First-principles data

At the a collision-limit estimate on PBE0-D3(BJ) level, the gas-phase reaction Co(dmap)3 → Co(dmap)2 + dmap (dmap: 1-dimethylamino-2-propoxo) (remark: not checked against measurements; a ground state's spin is unsure) shows an upper-limit estimate of log10(k_∞ / s⁻¹) at T = 200 °C of 4.5, an upper-limit estimate of log10(k_∞ / s⁻¹) at T = 300 °C of 7.4 and an upper-limit estimate of log10(k_∞ / s⁻¹) at T = 400 °C of 9.4.
According to a collision-limit estimate on CCSD(T)//PBE0-D3(BJ), the gas-phase reaction Ca(acac)2 → Ca(acac) + acac (acac: acetylacetonato) (remark: not checked against measurements) has an upper-limit estimate of log10(k_∞ / s⁻¹) at T = 200 °C of -36.4, an upper-limit estimate of log10(k_∞ / s⁻¹) at T = 300 °C of -26.4 and an upper-limit estimate of log10(k_∞ / s⁻¹) at T = 400 °C of -19.4.
According to a collision-limit estimate on ωB97M(2)//PBE0-D3(BJ), the gas-phase reaction WF3(OH)3 → WF2(OH)3 + F (remark: not checked against measurements) has an upper-limit estimate of log10(k_∞ / s⁻¹) at T = 200 °C of -32.2, an upper-limit estimate of log10(k_∞ / s⁻¹) at T = 300 °C of -23.5 and an upper-limit estimate of log10(k_∞ / s⁻¹) at T = 400 °C of -17.4.
At the a collision-limit estimate on PBE0-D3(BJ) level, the gas-phase reaction [GaMe2(OH)]2 → 2 GaMe2(OH) (remark: not checked against measurements) shows an upper-limit estimate of log10(k_∞ / s⁻¹) at T = 200 °C of 1.5, an upper-limit estimate of log10(k_∞ / s⁻¹) at T = 300 °C of 4.7 and an upper-limit estimate of log10(k_∞ / s⁻¹) at T = 400 °C of 7.0.
At the a collision-limit estimate on PBE0-D3(BJ) level, the gas-phase reaction Pt(CO)3(PF3) → Pt(CO)3 + PF3 (remark: not checked against measurements) shows an upper-limit estimate of log10(k_∞ / s⁻¹) at T = 200 °C of 9.7, an upper-limit estimate of log10(k_∞ / s⁻¹) at T = 300 °C of 11.3 and an upper-limit estimate of log10(k_∞ / s⁻¹) at T = 400 °C of 12.3.
At the a collision-limit estimate on r2SCAN-D4//PBE0-D3(BJ) level, the gas-phase reaction BMe2 → BMe + Me (remark: not checked against measurements) shows an upper-limit estimate of log10(k_∞ / s⁻¹) at T = 200 °C of -20.3, an upper-limit estimate of log10(k_∞ / s⁻¹) at T = 300 °C of -13.8 and an upper-limit estimate of log10(k_∞ / s⁻¹) at T = 400 °C of -9.3.
At the a collision-limit estimate on CCSD(T)//PBE0-D3(BJ) level, the gas-phase reaction HfBr3 → HfBr2 + Br (remark: not checked against measurements) shows an upper-limit estimate of log10(k_∞ / s⁻¹) at T = 200 °C of -30.8, an upper-limit estimate of log10(k_∞ / s⁻¹) at T = 300 °C of -22.6 and an upper-limit estimate of log10(k_∞ / s⁻¹) at T = 400 °C of -16.9.
According to a collision-limit estimate on CCSD(T)//PBE0-D3(BJ), the gas-phase reaction SnH2Cl2 → SnHCl2 + H (remark: not checked against measurements) has an upper-limit estimate of log10(k_∞ / s⁻¹) at T = 200 °C of -16.6, an upper-limit estimate of log10(k_∞ / s⁻¹) at T = 300 °C of -10.7 and an upper-limit estimate of log10(k_∞ / s⁻¹) at T = 400 °C of -6.6.
At the a collision-limit estimate on CCSD(T)//PBE0-D3(BJ) level, the gas-phase reaction In(vinyl)Cl2 → InCl2 + vinyl (remark: not checked against measurements) shows an upper-limit estimate of log10(k_∞ / s⁻¹) at T = 200 °C of -13.4, an upper-limit estimate of log10(k_∞ / s⁻¹) at T = 300 °C of -7.7 and an upper-limit estimate of log10(k_∞ / s⁻¹) at T = 400 °C of -3.8.
According to a collision-limit estimate on PBE0-D3(BJ), the gas-phase reaction TiCl3(Me-amd) → TiCl3 + Me-amd (Me-amd: N,N'-dimethylacetamidinato) (remark: not checked against measurements) has an upper-limit estimate of log10(k_∞ / s⁻¹) at T = 200 °C of -17.7, an upper-limit estimate of log10(k_∞ / s⁻¹) at T = 300 °C of -11.2 and an upper-limit estimate of log10(k_∞ / s⁻¹) at T = 400 °C of -6.7.
According to a collision-limit estimate on ωB97M(2)//PBE0-D3(BJ), the gas-phase reaction CF → C + F (remark: not checked against measurements) has an upper-limit estimate of log10(k_∞ / s⁻¹) at T = 200 °C of -44.6, an upper-limit estimate of log10(k_∞ / s⁻¹) at T = 300 °C of -34.0 and an upper-limit estimate of log10(k_∞ / s⁻¹) at T = 400 °C of -26.7.
At the a collision-limit estimate on CCSD(T)//PBE0-D3(BJ) level, the gas-phase reaction BCl2(SMe) → BCl2 + SMe (remark: not checked against measurements) shows an upper-limit estimate of log10(k_∞ / s⁻¹) at T = 200 °C of -28.5, an upper-limit estimate of log10(k_∞ / s⁻¹) at T = 300 °C of -20.3 and an upper-limit estimate of log10(k_∞ / s⁻¹) at T = 400 °C of -14.5.